Pb₄SSe₂Te (P4̄m2) was studied in PET-OMat-S (machine-learned potential), where its volume equals 42 Å³ per atom.

Ti2ZnSn (I-4m2) was studied in DFT (r2SCAN), where its lowest optical phonon at the zone centre (negative if imaginary) equals 112.4 cm⁻¹, its resistivity from phonons at 300 K (in the basal plane) equals 61.77 μΩ cm, its resistivity from phonons at 300 K (along c) equals 45.33 μΩ cm, its electron-phonon coupling constant λ equals 0.282 and its electrons' mean free path at 300 K equals 5.278 nm.